First-principles data

| formula | case | functional | remark | result |
|---|---|---|---|---|
| α-cristobalite SiO2(101) with 4.9 single silanols per nm² | reaction O-H* + CrCp2 → O-Cr(C5H5)* + CpH (first ligand exchange), 1.63 nm² cell | HSE06-D3(BJ)//r2SCAN+rVV10 | r2SCAN+rVV10 missed its lab check on barriers; a spin crossing wasn't calculated | activation barrier from the adsorbed state 1.23 eV; TS energy vs. separated reactants 0.45 eV; reverse barrier height with respect to the products in their adsorbed state 0.81 eV |
| Ge(100)-(2×1)-H with singly H-terminated dimer atoms | reaction Ge-H* + AlCl3 → Ge-Cl* + AlHCl2 (ligand's swap with surface hydrogen), A = 1.28 nm² per surface cell | ωB97M-V//r2SCAN+rVV10 | not checked against measurements | activation barrier from the adsorbed state 0.96 eV; TS energy vs. separated reactants 0.05 eV; reverse barrier height with respect to the products in their adsorbed state 0.48 eV; effective energy barrier including the desorption step (largest climb from any state to any later state) 1.63 eV |
| Cl/Si(100)-(2×1) with Cl-Si-Si-Cl dimers | etch step Cl2(g) → Cl (held as an anion, near the surface but with no covalent bond to it) + Cl (on the site's own Si and its neighbour Ge), with the surface's Si-Ge parted (the first reaction of Cl2 near the Si-Ge back bond of (*Ge)2(*GeCl)SiCl; Ge in place of three of the site's Si neighbours), simulation cell of 1.18 nm² | HSE06-D3(BJ)//r2SCAN+rVV10 with a ωB97M-V cluster correction | r2SCAN+rVV10 missed its lab check on barriers; another bond may react more easily | energy barrier from the adsorbed reactants to the transition state 0.98 eV; E_TS (relative to separated reactants) 0.81 eV; energy barrier for the reverse reaction 0.48 eV; overall forward barrier (maximum energy rise between any two states in reaction order) 0.98 eV |